Q: What does PBEsol give for Cu2CdSiSe2Te2 (space group C2) (uniaxial [001] strain of -3%)?
A: The mh* (harmonic average over directions) is 0.142 m_e, the energy relative to the unstrained structure is 2.900 meV/atom and the uniaxial stress (tension positive) is -1.197 GPa.